Calculated properties

We ran the mean of r2SCAN and BEEF-vdW on oxygen on a monolayer of Tc on Rh(111) and found that its differential O chemisorption energy (1/2 → 1 ML) is -2.94 eV and its surface–subsurface layer swap energy with adsorbed O is 0.37 eV/atom.

When the Mo Σ5(310) GB with P_i (site 1) + S_i (site 2) is calculated with LDA (CP2K, on a learned potential's structure, grid ry: 600, mesh ang: 28, transmission mesh ang: 130), the specific resistance is 1.364 fΩ m².

When Al substituting for Ge in plane 4 (site 4, 2 Ge and 2 Si neighbors) at the a-Ti0.62(Si,Ge)0.38/Si0.5Ge0.5 interface, sample 2 is calculated with r2SCAN meta-GGA, the volume expansion caused by the dopant is 0.534 Å3, the residual energy E_res after removing the dopant is 0.00042 eV and the magnitude of the residual volume change after removing the dopant is 0.24 Å3.

We ran kinetic Monte Carlo on r2SCAN (VASP) on O_ads on W(110) (O2 dose 3 L, dosing temperature 350 K) and found that its O adatom coverage is 0.09 ML.

We ran HSE06 + spin-orbit coupling on P_Si at the a-Pt0.50Si0.50/Si contact (plane 3, site 1, 4 Si neighbours, sample 2) and found that its energy change on segregation from the bulk is -1.13 eV and its change in n-type Schottky barrier height is -0.669 eV.

We ran r2SCAN (our DFT code, on a learned potential's structure, mesh ang: 32) on a (10-11) grain boundary in Ru with O at interstitial sites 1 and 2 and found that its average segregation energy per defect is -1.87 eV and its grain boundary energy is -3.94 J/m2.

We ran HSE06 + spin-orbit coupling on B_Si at the a-Ti0.50Si0.50/Si contact (plane 3, site 1, 4 Si neighbours, sample 26) and found that its energy change on segregation from the bulk is -1.20 eV and its change in n-type Schottky barrier height is 0.427 eV.

When substitutional P on Si site 8 of plane 5, with 4 Si nearest neighbors, in wide sample 1 of an amorphous Ti0.50Si0.50 contact to Si is calculated with HSE06 (VASP, unrelaxed), the energy change on segregation from the bulk is -0.27 eV and the change in n-type Schottky barrier height is -0.476 eV.